DFT results

At the DFT-r2SCAN level, interstitial Cl in orthorhombic TiSi₂ (space group Cmcm) (p(HCl) = p(H₂) = 1 bar, assuming no compound formation) (remark: not checked against measurements) shows a log10 of the chlorine solubility (atoms per host atom) at 100 °C of -99.9, a log10 of the chlorine solubility (atoms per host atom) at 400 °C of -57.9 and a log10 of the chlorine solubility (atoms per host atom) at 800 °C of -38.4.